Task: estimate the r2SCAN meta-GGA result for Mn replacing Sc at the Σ3 (112) symmetric tilt boundary about [11̄0] in Cu3Au-type Al₃Sc (one solute atom per 1.64 nm²) (remark: not checked against measurements; the host has moments that may be an artifact; the cut leaves faces that lie above the crystal's plain ones).
Answer: Rice-Wang change in cleavage work per impurity atom (negative when embrittling), impurity left in place on cleavage -0.02 eV, change in the Griffith work of interfacial separation due to the solute (solute left at the site where cleavage finds it) 0.00 J/m^2 and solute segregation energy to the free surface of Al₃Sc, substitutional bulk reference, no migration to another surface site after cleavage (negative favours segregation) -0.86 eV